{"formula": "ClHgI3In2Pb", "sg": "P1", "case": "Cm order with 37% unlike pairs", "xc": "r²SCAN", "ΔE relative to the Cm ordered structure (42% unlike pairs) [meV per atom]": 7.715}
{"formula": "As3Ga5NP", "sg": "P1", "case": "P1 order with 40% unlike pairs", "xc": "GFN1-xTB (tight binding)", "ΔE relative to the Cm ordered structure (42% unlike pairs) [meV per atom]": 1.354}
{"formula": "MoSSe3Te2W2", "sg": "P1", "case": "Cm order with 17% unlike pairs", "xc": "LDA", "remark": "doubtful: it includes the strain energy of another functional's geometry", "ΔE relative to the Cm ordered structure (42% unlike pairs) [meV per atom]": -9.371}